Computed values

- SiCl₃CH₃ on W(110): rev-vdW-DF2 d_min(Cl–W), adsorbate Cl to surface W 2.75 angstrom, internal C-H bond length of the adsorbate 1.10 angstrom, internal C-Si bond length of the adsorbate 1.84 angstrom, length of the longest Si-Cl bond within the adsorbed species 2.10 angstrom